| compound | symmetry | case | functional | remark | result |
|---|---|---|---|---|---|
| Ti2Mn3Si | No. 194 | Va_Si× center, 36-atom supercell | DFT-PBEsol | - | DOS within ~0.4 eV of EF 1.065 states/eV per atom |
| Y2MnS4 | No. 36 | N_S center (site 4 of 4), 1 out of 16 | PBEsol+DMFT | not the ground state | max. long-lived d moment (PM state) 4.758 Bohr magnetons; maximum equal-time d-shell moment 4.784 Bohr magnetons |
| MnRh6Al5(010) | No. 65 | 18.9 Å thick film | HSE12s | - | computed Eg 0.00 eV |
| InGaSb2 | I-42d | (110) surface, 11.2 Å film | DFT-PBEsol | - | ionisation energy 4.52 eV |